compound  system  method  remark  ¹⁷O C_Q [MHz]  asymmetry ηQ of the quadrupole coupling tensor
amorphous InGaZnO₄ quenched at 3 K/ps  O atom (of a hydroxyl; neighbours Zn at 2.04 Å (which has 5 O), Ga at 2.06 Å (5 O), Zn at 2.15 Å (6 O); H at 0.972 Å; 0.97 Å from the defect) at interstitial H (charge -1; as a hydroxyl; nearest metals Zn at 2.5 Å, Zn at 2.6 Å, Ga at 2.7 Å, Zn at 2.8 Å and Ga at 3.2 Å)  HSE06 on r2SCAN geometries  such values missed their lab check; a learned potential made the glass; metals trap two of the electrons, and in HSE06 such forms are almost never as stable as charge +1; includes a lasting rearrangement of the glass  -6.62  0.62